{"compound": "GeSiO4", "space_group": "P321", "system": "-2.4% biaxial strain in the (0001) plane", "method": "rigid-ion Morse (force field)", "volume per atom [Å3/atom]": 17.5}
{"compound": "L12 PtNi3", "space_group": "Pm-3m", "method": "WC", "density of electronic states g(E) within roughly 0.2 eV on either side of the Fermi level [states/eV per atom]": 1.611, "avg. Fermi velocity vF [10⁵ m/s]": 2.571, "spin polarization near EF [%]": -62.36, "maximum local spin moment [Bohr magnetons]": 0.722}
{"compound": "ordered Ti1.5Zr0.5NbN3", "space_group": "P3m1, #156", "system": "at p = 12 GPa", "method": "PET-OMAD-S (machine-learned potential)", "volume per atom [Å3/atom]": 9.7}
{"compound": "In2AlGaO6", "space_group": "Cm", "system": "+4.5% biaxial strain in the (100) plane", "method": "PBEsol", "computed direct gap Eg,dir [eV]": 1.484}